crystal & symmetry & method & lowest zone-centre optic mode frequency (negative when imaginary) [cm^-1] \\
\hline
VW2Si6 & Immm, no. 71 & PET-OMat-S (machine-learned potential) & 135.2 \\
Nb2RuCo3 & P63/mmc, no. 194 & DFT-PBEsol & 61.41 \\
MgFeRhPt & F-43m & PET-OMat-S (machine-learned potential) & 138.9 \\
In2AlNAs2 & P3m1 & DFT-PBEsol & 45.17 \\